{"compound": "SiHCl₃* → SiCl₃* + H* on F-precovered, Si-terminated Mo₃Si(110) (14.8 F/nm²)", "system": "surface cell area 1.35 nm²", "method": "rev-vdW-DF2", "remark": "the layer has a lower arrangement that the search missed; the surface itself rearranges; counts from the reactant's rearranged layer; the top may be too high, as its layer is in a higher form than the reactant's; may include a further rebuilding of the surface; the barrier may be too low, as DFT didn't follow the whole path", "Si–H distance in the transition state, breaking bond [angstrom]": 1.91, "abs(ν_imag) at the TS, rigid slab [cm-1]": 286, "q_Bader(ads) at the TS [e]": -0.18, "ZPE correction to the forward barrier [eV]": -0.07}
{"compound": "cyclo[CH(SiH₂)CHCHCHCH](a) → cyclo[CH(SiH)CHCHCHCH](a) + H(a) step on a Mo₅Si₃(110) slab with Si termination", "method": "rev-vdW-DF2", "Si–H distance in the transition state, breaking bond [angstrom]": 2.33, "abs(ν_imag) at the TS, rigid slab [cm-1]": 87, "q_Bader(ads) at the TS [e]": -1.27, "ZPE correction to the forward barrier [eV]": -0.05}
{"compound": "the reaction SiH2Cl2* → SiHCl2* + H* on Si-terminated CoSi2(111) precovered with 3.4 (EtCp) per nm²", "system": "1.49 nm² cell", "method": "rev-vdW-DF2", "remark": "the layer has a lower arrangement that the search missed; the barrier may be too high, as the path starts above the reactants' lowest state; DFT didn't follow the whole path", "Si–H distance in the transition state, breaking bond [angstrom]": 1.55, "abs(ν_imag) at the TS, rigid slab [cm-1]": 21, "q_Bader(ads) at the TS [e]": -0.10, "ZPE correction to the forward barrier [eV]": -0.04}
{"compound": "surface reaction Si₃H₈* → SiH₃SiHSiH₃* + H* on CoSi (100), Co/Si-terminated, carrying 1.9 EtCp per nm² beforehand", "system": "surface cell area 1.56 nm²", "method": "rev-vdW-DF2", "remark": "the barrier may be too high, as the path starts above the reactants' lowest state", "Si–H distance in the transition state, breaking bond [angstrom]": 2.78, "abs(ν_imag) at the TS, rigid slab [cm-1]": 443, "q_Bader(ads) at the TS [e]": -0.30, "ZPE correction to the forward barrier [eV]": -0.08}